Simulation summary

With the study of a defect (r²SCAN, against HSE06's band edges), we obtain for interstitial Na in NiAs-type BaO (P63/mmc) a defect's formation energy in mid-gap, under the growth that favours it of 1.75 eV and an interstitial's formation energy in mid-gap, from its element of 1.75 eV.

With the study of a defect (r²SCAN, against HSE06's band edges, with one trapped carrier's self-interaction removed), we obtain for Cl_i in CdBe2Se3 (Fdd2) a defect's formation energy in mid-gap, under the growth that favours it of 2.62 eV and an interstitial's formation energy in mid-gap, from its element of 1.08 eV.

With the study of a defect (r²SCAN, against HSE06's band edges), we obtain for Br_i in Cu2In2SeS3 (C2) a defect's formation energy in mid-gap, under the growth that favours it of 3.44 eV and an interstitial's formation energy in mid-gap, from its element of 2.36 eV.

Calculations on Br_i in Bi2Te3 (C2/m) with the study of a defect (r²SCAN+rVV10, against HSE06's band edges) yield a defect's formation energy in mid-gap, under the growth that favours it of 1.21 eV and an interstitial's formation energy in mid-gap, from its element of 0.07 eV.

Calculations on Li on Zn's site in Zn6VO4(PO4)3 (P1) with the study of a defect (r²SCAN, against HSE06's band edges, with one trapped carrier's self-interaction removed) yield a defect's formation energy in mid-gap, under the growth that favours it of 0.91 eV.

With the study of a defect (r²SCAN, against HSE06's band edges), we obtain for Al_Ti in BaTi6O13 (P-1) a defect's formation energy in mid-gap, under the growth that favours it of 0.62 eV.

Calculations on Na_i in CdZnSi2P4 (I-4) with the study of a defect (r²SCAN, against HSE06's band edges) yield a defect's formation energy in mid-gap, under the growth that favours it of 1.70 eV and an interstitial's formation energy in mid-gap, from its element of 0.94 eV.

Calculations on Fe on Ge's site in Ca5Ge3O11 (P-1) with the study of a defect (r²SCAN, against HSE06's band edges) yield a defect's formation energy in mid-gap, under the growth that favours it of 1.09 eV.

Calculations on Cu_i in Bi3NbO7 (C2221) with the study of a defect (r²SCAN, against HSE06's band edges) yield a defect's formation energy in mid-gap, under the growth that favours it of 1.32 eV and an interstitial's formation energy in mid-gap, from its element of 1.32 eV.

Calculations on a substitutional vanadium impurity at the yttrium site in α-Y2Si2O7 with the study of a defect (r²SCAN, against HSE06's band edges) yield a defect's formation energy in mid-gap, under the growth that favours it of 0.73 eV.

Calculations on Be_i in X2-Y2SiO5 with the study of a defect (r²SCAN, against HSE06's band edges) yield a defect's formation energy in mid-gap, under the growth that favours it of -0.02 eV and an interstitial's formation energy in mid-gap, from its element of -1.14 eV.

Calculations on Be_i in MgTa2N4 (Cmcm) with the study of a defect (r²SCAN, against HSE06's band edges) yield a defect's formation energy in mid-gap, under the growth that favours it of -1.41 eV and an interstitial's formation energy in mid-gap, from its element of -3.02 eV.